{"formula": "TiCu3S4 (titanium copper sulfide)", "sg": "P-43m, No. 215", "case": "V(Ti)^{×} defect, supercell size: 32 atoms, reference: pure elements", "xc": "GAM", "remark": "doubtful: it includes the strain energy of another functional's geometry", "ΔE_f [eV]": 4.7}
{"formula": "intermetallic Y3Au2Al", "sg": "P4/mmm, No. 123", "case": "Al(Au)^{×} defect, supercell size: 24 atoms, reference: pure elements", "xc": "DFT-PBEsol", "remark": "doubtful", "ΔE_f [eV]": 1.0}
{"formula": "Al3 C4 Si2 Ti3", "sg": "P-3m1, No. 164", "case": "Al(Si)^{×} defect, supercell size: 48 atoms, reference: pure elements", "xc": "WC", "remark": "doubtful: it includes the strain energy of another functional's geometry", "ΔE_f [eV]": 0.4}
{"formula": "Sr3Al2SnO9 (strontium aluminum tin oxide)", "sg": "P-3m1, No. 164", "case": "O(i)^{×} defect, supercell size: 45 atoms, reference: pure elements", "xc": "DFT-HSE06", "remark": "doubtful: it includes the strain energy of another functional's geometry", "ΔE_f [eV]": 1.6}
{"formula": "hcp elemental magnesium", "sg": "P63/mmc, No. 194", "case": "V(Mg)^{×} defect, supercell size: 36 atoms, reference: pure elements", "xc": "DFT (LDA)", "remark": "doubtful: it includes the strain energy of another functional's geometry", "ΔE_f [eV]": 0.9, "experiment": "Mg (P63/mmc): vacancy formation energy 0.89 eV (single-vacancy assignment uncertain)"}
{"formula": "intermetallic La2Rh4ZnGa3", "sg": "P-4m2, No. 115", "case": "V(Ga)^{×} defect (4-fold site), supercell size: 30 atoms, reference: pure elements", "xc": "DFT-HSE06", "remark": "doubtful: it includes the strain energy of another functional's geometry", "ΔE_f [eV]": 2.4}
{"formula": "intermetallic ZrTa5Mo6", "sg": "C2/m, No. 12", "case": "V(Mo)^{×} defect (14-fold site), supercell size: 24 atoms, reference: pure elements", "xc": "r²SCAN+SOC", "remark": "doubtful: it includes the strain energy of another functional's geometry", "ΔE_f [eV]": 2.9}
{"formula": "MgSnO2 (magnesium tin oxide)", "sg": "Aem2, No. 39", "case": "V(Sn)^{×} defect, supercell size: 32 atoms, reference: pure elements", "xc": "r²SCAN+D3(BJ)", "ΔE_f [eV]": 0.3}
{"formula": "Y2Pt4Al3Ge (yttrium platinum aluminum germanide)", "sg": "P-4m2, No. 115", "case": "V(Pt)^{×} defect (site 1 of 3), supercell size: 30 atoms, reference: pure elements", "xc": "DFT-HSE06", "remark": "doubtful: it includes the strain energy of another functional's geometry", "ΔE_f [eV]": 2.7}
{"formula": "intermetallic Sc4Cu2ZnAl", "sg": "R-3m, No. 166", "case": "V(Zn)^{×} defect, supercell size: 32 atoms, reference: pure elements", "xc": "PET-MAD-S 1.6 (machine-learned potential)", "ΔE_f [eV]": 1.5}
{"formula": "Sr2CuSi (strontium copper silicide)", "sg": "R3m, No. 160", "case": "H(i)^{×} defect, supercell size: 28 atoms, reference: pure elements", "xc": "PET-OMat-S (machine-learned potential)", "ΔE_f [eV]": -0.4}
{"formula": "intermetallic SrY3Zn4", "sg": "P4/mmm, No. 123", "case": "Sr(Y)^{×} defect (site 1 of 3), supercell size: 32 atoms, reference: pure elements", "xc": "DFT-PBEsol", "ΔE_f [eV]": 0.6}